Simulation summary

- monoclinic Sr2Zn2In3Ga3 (C2): LDA (remark: doubtful: it includes the strain energy of another functional's geometry) enthalpy of mixing ΔH_mix from the I4mm end members SrZnIn3 and SrZnGa3 28.18 meV/atom